{"formula": "the reaction Al(CH3)2Cl2* → Al(CH3)Cl2* + CH3* on Al/Cu-terminated θ-CuAl2(101)", "xc": "rev-vdW-DF2", "remark": "DFT didn't follow the whole path", "TS Al···C distance (bond cleavage) [Å]": 2.11, "magnitude of the TS imaginary frequency with the slab atoms held fixed [cm⁻¹]": 217, "q_Bader(ads) at the TS [e]": -0.76, "ZPE correction to the forward barrier [eV]": -0.01}
{"formula": "the reaction Al(CH3CH(CH2)CH3)(Me-amd)* → Al(Me-amd)* + CH3CH(CH2)CH3* on Al/Ru-terminated RuAl(110)", "case": "Me-amd: N,N'-dimethylacetamidinate", "xc": "rev-vdW-DF2", "TS Al···C distance (bond cleavage) [Å]": 2.38, "magnitude of the TS imaginary frequency with the slab atoms held fixed [cm⁻¹]": 108, "q_Bader(ads) at the TS [e]": 0.79, "ZPE correction to the forward barrier [eV]": 0.02}
{"formula": "Al(CH2CHCH2)(CH3)2* → Al(CH2CHCH2)(CH3)* + CH3* on Al-terminated Ni2Al3(10-11)", "xc": "rev-vdW-DF2", "TS Al···C distance (bond cleavage) [Å]": 2.55, "magnitude of the TS imaginary frequency with the slab atoms held fixed [cm⁻¹]": 87, "q_Bader(ads) at the TS [e]": -2.24, "ZPE correction to the forward barrier [eV]": -0.02}
{"formula": "AlH(CH3)2* → AlH(CH3)* + CH3* on Al/Ir-terminated IrAl(110) with 15.6 Ir/nm² preadsorbed", "case": "cell cross-section 1.02 nm^2", "xc": "rev-vdW-DF2", "remark": "further bonds break past the saddle", "TS Al···C distance (bond cleavage) [Å]": 3.08, "magnitude of the TS imaginary frequency with the slab atoms held fixed [cm⁻¹]": 321, "q_Bader(ads) at the TS [e]": 1.05, "ZPE correction to the forward barrier [eV]": -0.11}